Calculated properties

NiPt in Fd-3m, (111) surface by r2SCAN meta-GGA (remark: on the Ni3Pt side of (111), with the saddle 0.16 eV below the gas) => barrier to splitting gaseous H2O in r2SCAN 0.00 eV